Computed values

Ta₂Pd [No. 140] was studied in EAM (force field), where its min. optical phonon freq. at Γ (imag. as negative) equals 54.62 1/cm.
SnS [No. 186] was studied in DFT-PBEsol, where its relative energy vs. the Imm2 polymorph equals 133.1 meV atom⁻¹.
Within DFT-PBEsol, Y2Co4Si3P [P4mm] (-1% uniaxial strain along [110]) is found to have a density of states within about 0.2 eV of the Fermi energy of 0.624 states/eV per atom, a spin polarization around the Fermi energy of 13.39 %, a largest local spin magnetic moment μ_spin of 0.260 Bohr magnetons, a strain energy Es of 0.971 meV atom⁻¹ and a uniaxial stress (tension positive) of -2.282 GPa.
Within r2SCAN+rVV10, CaSnI₄ [No. 12] (remark: without LO-TO splitting) is found to have a highest optical phonon frequency at Γ of 194 1/cm.